Simulation summary

Q: What does DFT-LDA give for InAlN2 in P3m1?
A: The electron effective mass m* is 0.16 m_e.

Q: What does DFT (PBEsol) give for ordered Sc$_{0.5}$Al$_{0.5}$N in R3m (-0.8% uniaxial strain along [1-100]) (remark: doubtful)?
A: The electron effective mass m* is 1.78 m_e.

Q: What does DFT (r2SCAN) give for 3C-SiC in F-43m?
A: The electron effective mass m* is 0.29 m_e.
When it is measured, the electron mass is 0.31 m_e (zincblende).

Q: What does WC give for α-Zr$_2$N$_2$S (-1% biaxial strain in the (0001) plane)?
A: The electron effective mass m* is 0.41 m_e.

Task: estimate the WC result for periclase (MgO).
Answer: electron effective mass m* 0.35 m_e

Task: estimate the DFT (PBEsol) result for 2H-ScCuO$_2$.
Answer: electron effective mass m* 1.01 m_e

Q: What does WC give for B1 LiF (+1% uniaxial strain along [001])?
A: The electron effective mass m* is 0.88 m_e.

Task: estimate the DFT-LDA result for chalcopyrite LiGaTe$_2$ in I$\bar{4}$2d (at 0.5 GPa).
Answer: electron effective mass m* 0.45 m_e

Task: estimate the DFT (PBEsol) result for KNbO$_2$ in P6$_3$/mmc.
Answer: electron effective mass m* 0.65 m_e

Task: estimate the r²SCAN+rVV10 result for NaCl-type CaS (+2% uniaxial strain along [001], other dimensions held) (remark: doubtful).
Answer: electron effective mass m* 0.42 m_e

Q: What does PBEsol+D3(BJ) give for cubic antiperovskite K$_3$OI (at 2 GPa)?
A: The electron effective mass m* is 0.32 m_e.

Task: estimate the DFT (PBEsol) result for CsAu in Pm$\bar{3}$m (+1.2% biaxial strain in the (110) plane) (remark: doubtful).
Answer: electron effective mass m* 0.22 m_e

Q: What does PBE+D3(BJ) give for AlBP2 in P-4m2 (at 15 GPa) (remark: doubtful: the gap is so narrow that the bands may be inverted)?
A: The electron effective mass m* is 0.42 m_e.